Computed values

1. O vacancy close to the interface between SiO₂ and 4H-SiC(11-20), 4.9 Å into the amorphous SiO2 from interface 1, at a site bonded to 2 Si: HSE06 (remark: one site in one model; not converged with the cell's size; this method missed its lab check) defect level (+2/0) above E_V of 4H-SiC 1.46 eV, thermodynamic charge-transition level ε(+2/0) below the conduction-band minimum of 4H-SiC 1.67 eV, (+2/0) charge transition level above the a-SiO₂ VBM 3.76 eV, trap level (+2/0) below E_C of a-SiO₂ 3.71 eV